When a C atom (bonded to 1 P at 1.80 Å and 3 Si at 1.90 to 1.94 Å; bonded to the added P; 1.3 Å into the 4H-SiC from the interface at the Si face (0001) of 4H-SiC) at a C dangling bond (backed by three C, a C on a Si site of the top layer) with P in place of the C (charge +1; spin moment 1 μB; 0.8 Å into the 4H-SiC from the interface at the Si face (0001) of 4H-SiC) in a stack of SiO₂ on the {0001} faces of 4H-SiC (structural model 4) is calculated with HSE (remark: one small model of the interface), the q_IAO(C) in the ground state is -1.02 e.